Relaxed structures from a DFT study of Ti substituting for Al at the coincidence interface of Al3Sc(111) with Ru(0001)

They can include metastable forms and reference structures, such as a clean host or a free molecule. Learned potentials proposed many of the starting structures, and made any amorphous part.

A periodic cell (Al53Ru52Sc18Ti), relaxed in r2SCAN with the first 25 atoms held:
124
Lattice="8.6688 5.0049 0 -8.6688 5.0049 0 0 0 22.5399" pbc="T T T"
Ru -1.45 5.388 18.533
Ru 0.716 7.213 18.533
Ru -1.947 8.177 18.533
Ru -0.723 2.644 18.589
Ru -3.371 3.463 18.593
Ru 3.981 3.914 18.589
Ru -5.94 4.21 18.589
Ru 1.167 4.574 18.629
Ru 6.015 5.798 18.593
Ru -3.961 6.318 18.629
Ru 3.344 6.512 18.593
Ru 0.113 9.886 18.629
Ru 1.996 1.921 18.665
Al 3.461 2.65 20.705
Al -2.259 2.723 20.696
Al 0.632 2.825 20.705
Al 4.818 5.204 20.696
Al -6.774 5.293 20.705
Al 3.428 7.845 20.696
Al -0.73 5.262 20.84
Al -2.417 7.616 20.84
Al 0.465 7.9 20.84
Sc -3.724 5.145 20.895
Sc 7.648 5.263 20.895
Sc 2.064 5.365 20.895
Al 0.597 1.105 0.634
Al 2.047 3.594 0.639
Al -5.189 6.103 0.644
Al -3.729 3.58 0.669
Sc -0.834 3.583 0.656
Sc 4.91 3.601 0.656
Al -2.273 6.093 0.672
Al 0.592 6.13 0.676
Al 3.501 6.122 0.659
Al 6.355 6.112 0.675
Al -0.868 8.594 0.679
Sc 2.053 8.627 0.653
Al -0.819 1.948 3.023
Sc 2.069 1.941 3.005
Al -5.156 4.446 3.023
Al -2.252 4.439 3.034
Al 0.628 4.442 3.025
Al 3.519 4.441 3.025
Al 6.395 4.44 3.034
Al -3.71 6.949 3.022
Sc -0.817 6.946 3.027
Sc 4.959 6.946 3.017
Al 2.072 6.956 3.033
Al 0.627 9.45 3.019
Al -2.227 2.795 5.38
Al 0.65 2.792 5.387
Al 3.549 2.789 5.381
Al -6.571 5.291 5.382
Sc -3.679 5.296 5.395
Al -0.784 5.28 5.391
Sc 2.107 5.283 5.399
Al 4.992 5.292 5.393
Sc 7.883 5.291 5.389
Al -2.241 7.8 5.378
Al 0.661 7.783 5.386
Al 3.55 7.786 5.387
Al -3.676 3.649 7.731
Al -2.217 6.139 7.742
Al 6.487 6.144 7.718
Sc 2.109 8.619 7.724
Al -0.751 8.651 7.742
Al 0.658 1.133 7.773
Al 2.145 3.642 7.753
Sc 5.055 3.628 7.753
Sc -0.79 3.656 7.772
Al -5.1 6.111 7.766
Al 0.745 6.114 7.802
Al 3.596 6.122 7.808
Sc -3.448 2.034 10.05
Sc 2.138 1.982 10.088
Al -5.298 4.347 10.148
Sc -0.748 6.966 10.055
Al 3.85 4.415 10.241
Al 0.764 4.497 10.247
Al 6.726 4.578 10.215
Al -2.394 4.673 10.213
Al -3.679 7.03 10.246
Al 0.754 9.376 10.233
Al -0.668 2.254 10.28
Ti 2.279 6.726 10.321
Ru -1.206 1.074 12.346
Ru 3.55 2.358 12.344
Ru 2.739 4.996 12.338
Ru 0.157 5.751 12.344
Ru -2.435 6.49 12.339
Ru 2.165 7.807 12.317
Ru -0.509 8.487 12.306
Ru 0.828 3.036 12.35
Ru -1.802 3.736 12.399
Ru 5.484 4.24 12.356
Ru -4.357 4.62 12.359
Ru -7.078 5.398 12.351
Ru 4.763 6.904 12.463
Ru -1.373 5.349 14.438
Ru -4.028 6.191 14.441
Ru 0.638 7.3 14.422
Ru -2.028 8.084 14.416
Ru 0.018 9.991 14.43
Ru 1.987 1.928 14.456
Ru -0.679 2.634 14.456
Ru -3.356 3.443 14.467
Ru 3.952 3.854 14.455
Ru -5.98 4.257 14.458
Ru 1.267 4.583 14.451
Ru 5.967 5.75 14.457
Ru 3.256 6.529 14.477
Ru -1.091 1.106 16.515
Ru 3.526 2.325 16.527
Ru 0.861 3.042 16.527
Ru -1.796 3.817 16.518
Ru 5.53 4.24 16.515
Ru -4.444 4.661 16.523
Ru 2.816 4.978 16.523
Ru -7.1 5.392 16.523
Ru 0.178 5.748 16.486
Ru -2.466 6.574 16.479
Ru 4.862 6.915 16.514
Ru 2.212 7.704 16.513
Ru -0.431 8.454 16.473

A periodic cell (Al53Ru52Sc18Ti), relaxed in r2SCAN with the first 25 atoms held:
124
Lattice="8.6688 5.0049 0 -8.6688 5.0049 0 0 0 22.5399" pbc="T T T"
Ru -1.45 5.388 18.533
Ru 0.716 7.213 18.533
Ru -1.947 8.177 18.533
Ru -0.723 2.644 18.589
Ru -3.371 3.463 18.593
Ru 3.981 3.914 18.589
Ru -5.94 4.21 18.589
Ru 1.167 4.574 18.629
Ru 6.015 5.798 18.593
Ru -3.961 6.318 18.629
Ru 3.344 6.512 18.593
Ru 0.113 9.886 18.629
Ru 1.996 1.921 18.665
Al 3.461 2.65 20.705
Al -2.259 2.723 20.696
Al 0.632 2.825 20.705
Al 4.818 5.204 20.696
Al -6.774 5.293 20.705
Al 3.428 7.845 20.696
Al -0.73 5.262 20.84
Al -2.417 7.616 20.84
Al 0.465 7.9 20.84
Sc -3.724 5.145 20.895
Sc 7.648 5.263 20.895
Sc 2.064 5.365 20.895
Al 0.522 1.091 0.643
Al 1.968 3.579 0.639
Al -5.266 6.085 0.639
Al -3.81 3.563 0.668
Sc -0.915 3.567 0.659
Sc 4.831 3.583 0.654
Al -2.348 6.078 0.678
Al 0.52 6.111 0.674
Al 3.426 6.106 0.673
Al 6.278 6.092 0.665
Al -0.946 8.576 0.675
Sc 1.973 8.611 0.655
Al -0.945 1.917 3.028
Sc 1.94 1.913 3.011
Al -5.289 4.414 3.027
Al -2.385 4.414 3.037
Al 0.498 4.415 3.024
Al 3.39 4.414 3.026
Al 6.267 4.41 3.035
Al -3.84 6.921 3.024
Sc -0.946 6.92 3.023
Al 1.945 6.934 3.036
Sc 4.837 6.919 3.021
Al 0.498 9.422 3.024
Al -2.417 2.748 5.401
Al 0.473 2.745 5.401
Al 3.368 2.743 5.382
Al -6.757 5.243 5.394
Sc -3.869 5.245 5.403
Al -0.973 5.243 5.376
Sc 1.922 5.24 5.397
Al 4.817 5.249 5.391
Sc 7.699 5.251 5.404
Al 3.359 7.745 5.382
Al -2.418 7.757 5.38
Al 0.489 7.756 5.38
Sc 4.814 3.565 7.742
Al 3.351 6.043 7.731
Al 0.466 6.073 7.747
Al -0.979 8.611 7.742
Al 0.393 1.094 7.829
Al -3.908 3.574 7.756
Sc -1.007 3.637 7.75
Al 1.916 3.586 7.762
Al -5.34 6.056 7.757
Al -2.464 6.083 7.754
Al 6.263 6.117 7.818
Sc 1.891 8.546 7.76
Sc -1.004 6.934 10.047
Sc 1.93 1.931 10.087
Al 6.424 4.573 10.126
Sc 4.615 6.903 10.07
Al 3.598 4.224 10.231
Al 0.406 4.401 10.247
Al -2.666 4.511 10.184
Al 1.815 6.663 10.219
Al -3.861 6.873 10.246
Al 0.39 9.531 10.223
Ti -1.064 2.162 10.34
Al -5.611 4.304 10.259
Ru -1.126 0.987 12.294
Ru 0.875 3.046 12.34
Ru -4.336 4.626 12.32
Ru -7.057 5.36 12.329
Ru 0.269 5.823 12.326
Ru -2.418 6.495 12.327
Ru -0.456 8.43 12.331
Ru 3.54 2.357 12.35
Ru -1.735 3.814 12.359
Ru 5.498 4.222 12.371
Ru 2.842 5.091 12.355
Ru 2.32 7.729 12.382
Ru 4.984 6.921 12.494
Ru 2 1.915 14.444
Ru -0.643 2.648 14.448
Ru 3.964 3.864 14.444
Ru -5.948 4.257 14.44
Ru 1.318 4.591 14.439
Ru -1.312 5.387 14.431
Ru -4.002 6.189 14.434
Ru 0.7 7.32 14.426
Ru -1.999 8.08 14.416
Ru -3.307 3.482 14.467
Ru -8.62 4.987 14.453
Ru 6.027 5.737 14.49
Ru 3.339 6.547 14.473
Ru -1.066 1.112 16.522
Ru 3.541 2.328 16.521
Ru 0.883 3.049 16.528
Ru -1.773 3.836 16.513
Ru 5.545 4.232 16.52
Ru -4.428 4.672 16.519
Ru 2.84 4.989 16.519
Ru -7.077 5.39 16.527
Ru 0.205 5.752 16.48
Ru -2.45 6.574 16.475
Ru 4.902 6.93 16.516
Ru 2.245 7.71 16.517
Ru -0.411 8.452 16.48

A periodic cell (Al53Ru52Sc18Ti), relaxed in r2SCAN with the first 25 atoms held:
124
Lattice="8.6688 5.0049 0 -8.6688 5.0049 0 0 0 22.5399" pbc="T T T"
Ru -1.45 5.388 18.533
Ru 0.716 7.213 18.533
Ru -1.947 8.177 18.533
Ru -0.723 2.644 18.589
Ru -3.371 3.463 18.593
Ru 3.981 3.914 18.589
Ru -5.94 4.21 18.589
Ru 1.167 4.574 18.629
Ru 6.015 5.798 18.593
Ru -3.961 6.318 18.629
Ru 3.344 6.512 18.593
Ru 0.113 9.886 18.629
Ru 1.996 1.921 18.665
Al 3.461 2.65 20.705
Al -2.259 2.723 20.696
Al 0.632 2.825 20.705
Al 4.818 5.204 20.696
Al -6.774 5.293 20.705
Al 3.428 7.845 20.696
Al -0.73 5.262 20.84
Al -2.417 7.616 20.84
Al 0.465 7.9 20.84
Sc -3.724 5.145 20.895
Sc 7.648 5.263 20.895
Sc 2.064 5.365 20.895
Al 0.551 1.094 0.64
Al 1.998 3.583 0.639
Al -5.237 6.089 0.641
Al -3.78 3.566 0.667
Sc -0.885 3.57 0.654
Sc 4.86 3.586 0.657
Al -2.321 6.08 0.676
Al 0.547 6.116 0.675
Al 3.453 6.108 0.668
Al 6.304 6.096 0.668
Al -0.918 8.58 0.676
Sc 2.003 8.614 0.654
Al -0.898 1.926 3.023
Sc 1.992 1.919 3.009
Al -5.239 4.422 3.026
Al -2.337 4.417 3.034
Al 0.544 4.419 3.021
Al 3.436 4.419 3.026
Al 6.314 4.418 3.035
Al -3.791 6.924 3.026
Sc -0.902 6.925 3.025
Al 1.99 6.938 3.033
Sc 4.878 6.924 3.02
Al 0.546 9.429 3.021
Al -2.351 2.759 5.388
Al 0.537 2.761 5.376
Al 3.436 2.752 5.396
Al -6.681 5.254 5.393
Sc -3.798 5.253 5.401
Al -0.911 5.252 5.38
Sc 1.985 5.255 5.393
Al 4.881 5.257 5.39
Sc 7.769 5.264 5.394
Al -2.351 7.761 5.39
Al 0.554 7.763 5.373
Al 3.427 7.758 5.389
Al 0.521 1.099 7.741
Sc -0.918 3.614 7.739
Al 2.002 3.604 7.747
Sc 4.913 3.609 7.747
Al 0.548 6.068 7.726
Al -0.898 8.618 7.738
Al -3.827 3.584 7.758
Al -5.214 6.075 7.821
Al -2.407 6.093 7.802
Al 3.444 6.068 7.762
Al 6.332 6.124 7.764
Sc 1.955 8.556 7.756
Sc -0.844 6.928 10.024
Sc 1.92 1.933 10.052
Sc 4.863 6.944 10.11
Al -0.912 2.216 10.229
Al 3.615 4.286 10.194
Al -5.468 4.375 10.204
Al 0.548 4.421 10.218
Al 6.532 4.508 10.172
Al -2.524 4.562 10.179
Al 1.986 6.662 10.186
Al 0.537 9.447 10.244
Ti -3.81 6.911 10.409
Ru -1.169 1.036 12.33
Ru 3.485 2.401 12.295
Ru 0.835 3.048 12.332
Ru -4.327 4.609 12.324
Ru 2.817 5.093 12.347
Ru -7.07 5.374 12.342
Ru 0.232 5.798 12.316
Ru -2.381 6.515 12.294
Ru -0.489 8.458 12.328
Ru -1.77 3.759 12.382
Ru 5.466 4.246 12.352
Ru 2.293 7.758 12.362
Ru 4.884 6.926 12.557
Ru -0.661 2.631 14.448
Ru -5.963 4.267 14.436
Ru 1.303 4.584 14.438
Ru -8.636 4.986 14.434
Ru -1.329 5.359 14.434
Ru -4.013 6.197 14.428
Ru 0.673 7.317 14.409
Ru -2.027 8.081 14.416
Ru 1.994 1.914 14.458
Ru -3.315 3.484 14.492
Ru 3.953 3.858 14.456
Ru 6.012 5.739 14.486
Ru 3.295 6.544 14.486
Ru -1.07 1.106 16.524
Ru 3.536 2.328 16.523
Ru 0.871 3.051 16.527
Ru -1.775 3.832 16.521
Ru 5.535 4.231 16.522
Ru -4.438 4.678 16.524
Ru 2.825 4.981 16.524
Ru -7.086 5.388 16.527
Ru 0.201 5.755 16.475
Ru -2.454 6.572 16.472
Ru 4.886 6.923 16.516
Ru 2.225 7.713 16.513
Ru -0.42 8.451 16.471

A periodic cell (Al53Ru52Sc18Ti), relaxed in r2SCAN with the first 25 atoms held:
124
Lattice="8.6688 5.0049 0 -8.6688 5.0049 0 0 0 22.5399" pbc="T T T"
Ru -1.45 5.388 18.533
Ru 0.716 7.213 18.533
Ru -1.947 8.177 18.533
Ru -0.723 2.644 18.589
Ru -3.371 3.463 18.593
Ru 3.981 3.914 18.589
Ru -5.94 4.21 18.589
Ru 1.167 4.574 18.629
Ru 6.015 5.798 18.593
Ru -3.961 6.318 18.629
Ru 3.344 6.512 18.593
Ru 0.113 9.886 18.629
Ru 1.996 1.921 18.665
Al 3.461 2.65 20.705
Al -2.259 2.723 20.696
Al 0.632 2.825 20.705
Al 4.818 5.204 20.696
Al -6.774 5.293 20.705
Al 3.428 7.845 20.696
Al -0.73 5.262 20.84
Al -2.417 7.616 20.84
Al 0.465 7.9 20.84
Sc -3.724 5.145 20.895
Sc 7.648 5.263 20.895
Sc 2.064 5.365 20.895
Al 0.547 1.095 0.641
Al 1.997 3.581 0.639
Al -5.238 6.091 0.64
Al -3.781 3.57 0.67
Sc -0.887 3.575 0.659
Sc 4.859 3.589 0.653
Al -2.324 6.084 0.675
Al 0.545 6.119 0.673
Al 3.455 6.113 0.667
Al 6.306 6.099 0.669
Al -0.919 8.583 0.676
Sc 1.999 8.617 0.658
Al -0.901 1.924 3.023
Sc 1.986 1.922 3.011
Al -5.239 4.429 3.024
Al -2.333 4.423 3.042
Al 0.539 4.425 3.024
Al 3.444 4.419 3.018
Al 6.316 4.421 3.036
Al -3.793 6.929 3.022
Sc -0.904 6.928 3.021
Al 1.985 6.945 3.036
Sc 4.88 6.93 3.023
Al 0.544 9.428 3.031
Al -2.346 2.771 5.385
Al 0.541 2.772 5.394
Al 3.446 2.754 5.392
Sc 2.025 5.24 5.355
Al -6.689 5.25 5.384
Sc -3.805 5.259 5.396
Al -0.878 5.276 5.432
Al 4.892 5.259 5.4
Sc 7.767 5.275 5.402
Al 0.544 7.724 5.434
Al -2.348 7.768 5.381
Al 3.428 7.752 5.396
Al -2.313 6.099 7.734
Al -0.859 8.56 7.743
Al 0.518 1.095 7.772
Al -3.824 3.594 7.764
Sc -0.956 3.58 7.761
Al 2.004 3.627 7.763
Sc 4.933 3.589 7.759
Ti 0.573 6.037 7.804
Al -5.225 6.084 7.758
Al 3.414 6.059 7.774
Al 6.324 6.11 7.757
Sc 1.994 8.607 7.757
Sc 1.994 1.916 10.082
Sc -0.922 6.949 10.087
Sc 4.898 6.948 10.112
Al -5.471 4.309 10.238
Al 3.685 4.278 10.23
Al 0.579 4.458 10.2
Al -2.556 4.573 10.186
Al 6.578 4.575 10.179
Al 1.96 6.68 10.157
Al -3.805 6.913 10.243
Al 0.561 9.425 10.238
Al -0.86 2.216 10.256
Ru -1.164 1.043 12.345
Ru 3.537 2.365 12.337
Ru 0.844 3.053 12.311
Ru 2.82 5.093 12.339
Ru -7.059 5.366 12.334
Ru 0.233 5.8 12.346
Ru -2.428 6.487 12.329
Ru -0.483 8.469 12.328
Ru -1.766 3.777 12.371
Ru 5.489 4.246 12.363
Ru -4.335 4.619 12.352
Ru 2.281 7.743 12.361
Ru 4.887 6.924 12.555
Ru 1.993 1.92 14.44
Ru -0.658 2.638 14.441
Ru 3.954 3.861 14.444
Ru -5.966 4.259 14.446
Ru 1.303 4.585 14.434
Ru -8.63 4.989 14.436
Ru -1.33 5.367 14.423
Ru -4.018 6.196 14.438
Ru 0.675 7.323 14.415
Ru -2.019 8.078 14.415
Ru -3.316 3.483 14.49
Ru 6.011 5.737 14.487
Ru 3.297 6.543 14.487
Ru -1.069 1.111 16.522
Ru 3.531 2.331 16.523
Ru 0.873 3.047 16.522
Ru -1.771 3.829 16.518
Ru 5.536 4.23 16.517
Ru -4.437 4.675 16.524
Ru 2.828 4.981 16.522
Ru -7.086 5.391 16.523
Ru 0.197 5.753 16.475
Ru -2.454 6.572 16.474
Ru 4.886 6.924 16.517
Ru 2.226 7.713 16.518
Ru -0.421 8.455 16.472

A periodic cell (Al53Ru52Sc18Ti), relaxed in r2SCAN with the first 25 atoms held:
124
Lattice="8.6688 5.0049 0 -8.6688 5.0049 0 0 0 22.5399" pbc="T T T"
Ru -1.45 5.388 18.533
Ru 0.716 7.213 18.533
Ru -1.947 8.177 18.533
Ru -0.723 2.644 18.589
Ru -3.371 3.463 18.593
Ru 3.981 3.914 18.589
Ru -5.94 4.21 18.589
Ru 1.167 4.574 18.629
Ru 6.015 5.798 18.593
Ru -3.961 6.318 18.629
Ru 3.344 6.512 18.593
Ru 0.113 9.886 18.629
Ru 1.996 1.921 18.665
Al 3.461 2.65 20.705
Al -2.259 2.723 20.696
Al 0.632 2.825 20.705
Al 4.818 5.204 20.696
Al -6.774 5.293 20.705
Al 3.428 7.845 20.696
Al -0.73 5.262 20.84
Al -2.417 7.616 20.84
Al 0.465 7.9 20.84
Sc -3.724 5.145 20.895
Sc 7.648 5.263 20.895
Sc 2.064 5.365 20.895
Al 0.548 1.096 0.639
Al 1.996 3.586 0.637
Al -5.241 6.094 0.638
Al -3.781 3.567 0.666
Sc -0.888 3.571 0.657
Sc 4.858 3.59 0.651
Al -2.318 6.085 0.673
Al 0.547 6.118 0.675
Al 3.453 6.111 0.669
Al 6.304 6.098 0.669
Al -0.917 8.583 0.675
Sc 2.005 8.616 0.656
Al -0.903 1.933 3.032
Sc 1.985 1.924 3.008
Al -5.243 4.421 3.026
Al -2.334 4.417 3.036
Al 0.549 4.426 3.017
Al 3.434 4.428 3.022
Al 6.314 4.424 3.03
Al -3.793 6.94 3.011
Sc -0.897 6.93 3.025
Al 1.994 6.946 3.042
Sc 4.879 6.93 3.023
Al 0.539 9.434 3.016
Al 0.529 2.767 5.381
Al 3.432 2.777 5.39
Al -6.685 5.256 5.387
Sc -3.798 5.299 5.355
Al -0.909 5.253 5.377
Sc 1.982 5.257 5.396
Al 4.879 5.272 5.391
Sc 7.768 5.269 5.393
Al -2.352 7.785 5.384
Al 0.559 7.77 5.371
Al -2.392 2.784 5.456
Al 3.462 7.779 5.456
Sc 4.916 3.614 7.748
Al -5.25 6.076 7.737
Al -2.392 6.075 7.745
Al 0.551 6.086 7.745
Al 3.477 6.13 7.748
Al -0.918 8.638 7.743
Al 0.505 1.114 7.761
Sc -0.868 3.644 7.758
Al 2.03 3.622 7.769
Al 6.294 6.187 7.751
Sc 1.9 8.574 7.771
Ti -3.846 3.67 7.857
Sc -0.899 6.936 10.046
Sc 1.965 1.92 10.076
Al -0.908 2.241 10.231
Al -5.451 4.272 10.214
Al 3.635 4.258 10.215
Al 0.562 4.422 10.243
Al -2.594 4.541 10.196
Al 6.56 4.55 10.173
Al 1.955 6.681 10.191
Al -3.797 6.927 10.218
Sc 4.858 6.901 10.152
Al 0.55 9.434 10.257
Ru -1.166 1.042 12.319
Ru 3.538 2.353 12.325
Ru 0.842 3.036 12.339
Ru 2.824 5.098 12.338
Ru -7.047 5.364 12.333
Ru 0.242 5.808 12.324
Ru -2.431 6.478 12.305
Ru -0.497 8.453 12.323
Ru -1.764 3.779 12.38
Ru 5.477 4.243 12.358
Ru -4.355 4.626 12.372
Ru 2.282 7.745 12.375
Ru 4.889 6.909 12.567
Ru 1.996 1.919 14.448
Ru -0.664 2.631 14.444
Ru 3.95 3.86 14.44
Ru 1.302 4.585 14.433
Ru -8.632 4.987 14.428
Ru -1.326 5.371 14.417
Ru -4.015 6.195 14.437
Ru 0.67 7.322 14.419
Ru -2.023 8.077 14.412
Ru -3.314 3.49 14.492
Ru -5.966 4.258 14.451
Ru 6.019 5.727 14.486
Ru 3.294 6.541 14.492
Ru -1.068 1.108 16.522
Ru 3.534 2.33 16.524
Ru 0.872 3.049 16.524
Ru -1.769 3.832 16.518
Ru 5.535 4.228 16.517
Ru -4.437 4.677 16.527
Ru 2.827 4.979 16.523
Ru -7.088 5.39 16.524
Ru 0.198 5.753 16.473
Ru -2.452 6.571 16.472
Ru 4.889 6.923 16.516
Ru 2.224 7.712 16.52
Ru -0.423 8.455 16.472

A periodic cell (Al53Ru52Sc18Ti), relaxed in r2SCAN with the first 25 atoms held:
124
Lattice="8.6688 5.0049 0 -8.6688 5.0049 0 0 0 22.5399" pbc="T T T"
Ru -1.45 5.388 18.533
Ru 0.716 7.213 18.533
Ru -1.947 8.177 18.533
Ru -0.723 2.644 18.589
Ru -3.371 3.463 18.593
Ru 3.981 3.914 18.589
Ru -5.94 4.21 18.589
Ru 1.167 4.574 18.629
Ru 6.015 5.798 18.593
Ru -3.961 6.318 18.629
Ru 3.344 6.512 18.593
Ru 0.113 9.886 18.629
Ru 1.996 1.921 18.665
Al 3.461 2.65 20.705
Al -2.259 2.723 20.696
Al 0.632 2.825 20.705
Al 4.818 5.204 20.696
Al -6.774 5.293 20.705
Al 3.428 7.845 20.696
Al -0.73 5.262 20.84
Al -2.417 7.616 20.84
Al 0.465 7.9 20.84
Sc -3.724 5.145 20.895
Sc 7.648 5.263 20.895
Sc 2.064 5.365 20.895
Al 0.561 1.097 0.641
Al 2.01 3.587 0.64
Al -5.226 6.095 0.641
Al -3.767 3.568 0.668
Sc -0.87 3.574 0.653
Sc 4.87 3.591 0.658
Al -2.307 6.085 0.676
Al 0.559 6.121 0.675
Al 3.464 6.112 0.669
Al 6.318 6.101 0.671
Al -0.905 8.587 0.679
Sc 2.015 8.621 0.657
Al -0.875 1.929 3.024
Sc 2.012 1.927 3.013
Al -5.223 4.432 3.03
Al -2.307 4.42 3.026
Al 0.571 4.427 3.021
Al 3.461 4.42 3.036
Al 6.339 4.429 3.032
Al -3.774 6.937 3.024
Sc -0.878 6.937 3.028
Al 2.01 6.942 3.032
Sc 4.897 6.93 3.024
Al 0.573 9.441 3.035
Al -2.315 2.762 5.394
Al 0.576 2.766 5.391
Sc -3.736 5.251 5.361
Al -0.866 5.257 5.384
Sc 2.018 5.269 5.396
Al 4.905 5.263 5.385
Sc 7.79 5.273 5.403
Al -2.325 7.781 5.378
Al 0.584 7.781 5.379
Al 3.454 7.769 5.39
Al 3.463 2.727 5.458
Al -6.623 5.282 5.459
Al -3.804 3.595 7.734
Sc -0.881 3.629 7.748
Al 2.07 3.556 7.747
Al -2.346 6.114 7.723
Al 0.582 6.061 7.749
Al 0.629 1.113 7.758
Sc 4.998 3.655 7.76
Al 3.479 6.064 7.761
Al 6.386 6.153 7.772
Sc 1.98 8.513 7.772
Al -0.849 8.643 7.759
Ti -5.141 6.055 7.863
Sc 1.96 1.96 10.135
Sc 4.871 6.947 10.108
Sc -0.892 6.958 10.052
Al -0.891 2.205 10.214
Al 3.694 4.267 10.222
Al -5.444 4.423 10.199
Al 0.534 4.429 10.242
Al -2.549 4.587 10.172
Al 6.586 4.58 10.191
Al 1.982 6.655 10.181
Al -3.846 6.874 10.239
Al 0.568 9.445 10.256
Ru -1.164 1.048 12.333
Ru 2.802 5.085 12.32
Ru 0.223 5.815 12.315
Ru -2.443 6.495 12.309
Ru 2.278 7.763 12.346
Ru -0.503 8.464 12.326
Ru 3.529 2.366 12.358
Ru 0.825 3.046 12.353
Ru -1.783 3.755 12.367
Ru 5.476 4.238 12.356
Ru -4.34 4.599 12.361
Ru -7.064 5.368 12.355
Ru 4.881 6.922 12.552
Ru -0.67 2.638 14.45
Ru 3.948 3.866 14.446
Ru -5.969 4.256 14.449
Ru 1.297 4.591 14.435
Ru -1.337 5.367 14.411
Ru -4.018 6.188 14.436
Ru 0.673 7.324 14.409
Ru -2.025 8.076 14.412
Ru 0.026 9.991 14.439
Ru 1.99 1.922 14.455
Ru -3.319 3.479 14.498
Ru 6.008 5.73 14.48
Ru 3.282 6.542 14.475
Ru -1.075 1.109 16.524
Ru 3.533 2.33 16.524
Ru 0.869 3.051 16.525
Ru -1.775 3.833 16.518
Ru 5.535 4.229 16.517
Ru -4.44 4.674 16.526
Ru 2.824 4.984 16.522
Ru -7.091 5.389 16.525
Ru 0.192 5.756 16.471
Ru -2.455 6.57 16.472
Ru 4.88 6.919 16.514
Ru 2.224 7.71 16.517
Ru -0.424 8.451 16.471

A periodic cell (Al53Ru52Sc18Ti), relaxed in r2SCAN with the first 25 atoms held:
124
Lattice="8.6688 5.0049 0 -8.6688 5.0049 0 0 0 22.5399" pbc="T T T"
Ru -1.45 5.388 18.533
Ru 0.716 7.213 18.533
Ru -1.947 8.177 18.533
Ru -0.723 2.644 18.589
Ru -3.371 3.463 18.593
Ru 3.981 3.914 18.589
Ru -5.94 4.21 18.589
Ru 1.167 4.574 18.629
Ru 6.015 5.798 18.593
Ru -3.961 6.318 18.629
Ru 3.344 6.512 18.593
Ru 0.113 9.886 18.629
Ru 1.996 1.921 18.665
Al 3.461 2.65 20.705
Al -2.259 2.723 20.696
Al 0.632 2.825 20.705
Al 4.818 5.204 20.696
Al -6.774 5.293 20.705
Al 3.428 7.845 20.696
Al -0.73 5.262 20.84
Al -2.417 7.616 20.84
Al 0.465 7.9 20.84
Sc -3.724 5.145 20.895
Sc 7.648 5.263 20.895
Sc 2.064 5.365 20.895
Al 0.538 1.05 0.641
Al 1.983 3.543 0.635
Al -5.253 6.046 0.64
Al -3.794 3.525 0.659
Sc -0.899 3.527 0.654
Sc 4.845 3.542 0.656
Al -2.331 6.04 0.676
Al 0.533 6.072 0.677
Al 3.441 6.065 0.674
Al 6.291 6.051 0.67
Al -0.931 8.539 0.672
Sc 1.99 8.569 0.656
Al -0.922 1.851 3.023
Sc 1.967 1.851 3.005
Al -2.361 4.347 3.033
Al 0.521 4.348 3.019
Al 3.416 4.349 3.024
Al 6.29 4.345 3.035
Al -5.263 4.353 3.024
Al -3.815 6.854 3.026
Sc -0.925 6.854 3.026
Al 1.968 6.866 3.035
Sc 4.857 6.857 3.017
Al 0.522 9.358 3.02
Al -2.386 2.655 5.387
Al 0.514 2.656 5.381
Al 3.407 2.658 5.388
Al 4.848 5.147 5.38
Al -6.716 5.152 5.382
Sc -3.832 5.154 5.398
Al -0.944 5.157 5.386
Sc 1.954 5.153 5.387
Sc 7.738 5.154 5.396
Al -2.388 7.659 5.391
Al 0.522 7.661 5.378
Al 3.401 7.656 5.394
Sc -0.949 3.486 7.722
Al 0.506 5.947 7.739
Al 3.386 5.935 7.717
Al 6.304 5.979 7.734
Al -0.934 8.474 7.74
Al 0.482 0.971 7.767
Al -3.855 3.448 7.807
Al 1.963 3.481 7.77
Sc 4.871 3.472 7.77
Al -5.279 5.943 7.752
Al -2.437 5.918 7.805
Sc 1.924 8.435 7.755
Sc 1.953 1.78 10.086
Al -0.957 2.02 10.141
Sc 4.774 6.594 10.052
Sc -0.95 6.79 10.056
Al -5.467 4.092 10.243
Al 0.377 4.274 10.23
Al 6.552 4.363 10.199
Al 1.905 6.511 10.221
Al 0.561 9.309 10.243
Al 3.602 4.062 10.283
Ti -2.667 4.284 10.323
Al -3.84 6.709 10.251
Ru 0.88 3.04 12.35
Ru -1.656 3.832 12.314
Ru -4.379 4.737 12.335
Ru -7.061 5.359 12.342
Ru 0.27 5.808 12.301
Ru -2.436 6.596 12.347
Ru -0.495 8.468 12.337
Ru -1.146 1.057 12.351
Ru 3.545 2.369 12.354
Ru 5.473 4.292 12.396
Ru 2.87 5.116 12.354
Ru 2.278 7.744 12.359
Ru 4.943 7.034 12.468
Ru 1.311 4.6 14.43
Ru -8.625 4.995 14.439
Ru -1.329 5.405 14.422
Ru 0.682 7.326 14.415
Ru -2.012 8.125 14.436
Ru 2.009 1.923 14.456
Ru -0.656 2.649 14.455
Ru -3.309 3.527 14.476
Ru 3.958 3.877 14.457
Ru -5.971 4.262 14.456
Ru 5.999 5.786 14.466
Ru -4.001 6.22 14.454
Ru 3.335 6.574 14.462
Ru -1.076 1.121 16.52
Ru 3.536 2.341 16.529
Ru 0.882 3.058 16.523
Ru -1.772 3.847 16.511
Ru 5.536 4.257 16.519
Ru -4.435 4.684 16.525
Ru 2.834 5.001 16.516
Ru -7.087 5.398 16.527
Ru 0.201 5.761 16.473
Ru -2.447 6.587 16.485
Ru 4.894 6.95 16.514
Ru 2.236 7.711 16.515
Ru -0.411 8.462 16.478
